## HfO2 [C2/m], (001) surface, 8.1 Å film
TM results
remark: doubtful: it includes the strain energy of another functional's geometry
γ_surf: 1.6 J/m2

## CaBi [P63/mmc], (10-10) surface, 12.6 Å film
DFT-PBEsol results
γ_surf: 0.6 J/m2

## orthorhombic CaIn4Ir [Pmma, no. 51], (0 0 1) surface, film 22.3 angstroms in thickness
PET-MAD-S 1.6 (machine-learned potential) results
γ_surf: 0.9 J/m2

## tetragonal CuNiSi2Zr [I-4m2, no. 119], (1 0 0) surface, film 7.4 angstroms in thickness
DFT (LDA) results
remark: doubtful: it includes the strain energy of another functional's geometry
γ_surf: 2.4 J/m2

## orthorhombic AlAs3In2 [Cmc21, no. 36], (1 1 0) surface, film 12.4 angstroms in thickness
DFT-HSE06 results
γ_surf: 0.5 J/m2

## CdZn4S2Se3 [R3m], (11-20) surface, 7.9 Å film
DFT-PBEsol results
γ_surf: 0.4 J/m2

## monoclinic N4Ti3V2 [C2/m, no. 12], (0 0 1) surface, film 6.2 angstroms in thickness
BEEF-vdW results
remark: doubtful: it includes the strain energy of another functional's geometry
γ_surf: 2.4 J/m2

## K2MoO2S2 [C2/c], (001) surface, 8.2 Å film
DFT-HSE06 results
γ_surf: 0.1 J/m2

## tetragonal FeNiSi2Zr [I-4m2, no. 119], (1 0 0) surface, film 3.7 angstroms in thickness
DFT-HSE06 results
remark: doubtful: it includes the strain energy of another functional's geometry
γ_surf: 2.4 J/m2

## tetragonal AgZn4 [I4/mmm, no. 139], (0 0 1) surface, film 9.6 angstroms in thickness
vdW-DF results
remark: doubtful: it includes the strain energy of another functional's geometry
γ_surf: 1.4 J/m2

## monoclinic PdV5 [C2/m, no. 12], (1 0 0) surface, film 8.9 angstroms in thickness
MEAM (force field) results
γ_surf: 2.7 J/m2

## tetragonal F5KRb4 [I4/m, no. 87], (0 0 1) surface, film 11.1 angstroms in thickness
SCAN+rVV10 results
remark: doubtful: it includes the strain energy of another functional's geometry
γ_surf: 0.3 J/m2